First-principles data

Within r2SCAN meta-GGA, caesium hexafluoroosmate(V) (R-3m) (+1% strain along [1-100], no Poisson relaxation) (remark: doubtful: two programs disagree under PBEsol) is found to have a hole effective mass (harmonic mean over directions) of 8.418 m_0.

cesium potassium silver arsenide (Cs3KAg2As2) (Pm) (lattice parameters set to Cs3KAg2P2 values) was studied in DFT (PBEsol), where its hole effective mass (harmonic mean over directions) equals 1.542 m_0, its isotropic shear modulus μ (Hill approximation) equals 9.32 GPa, its isotropic Young's modulus in the Voigt–Reuss–Hill (VRH) scheme equals 24.83 GPa, its ν_VRH equals 0.333 and its longitudinal wave velocity of the polycrystalline aggregate equals 2.668 km/s.

Cs2AgRhCl6 (Fm-3m) was studied in r2SCAN meta-GGA, where its hole effective mass (harmonic mean over directions) equals 3.185 m_0.

C12O12Ru4S4 (I-43m) was studied in TASK (remark: doubtful), where its hole effective mass (harmonic mean over directions) equals 7.767 m_0.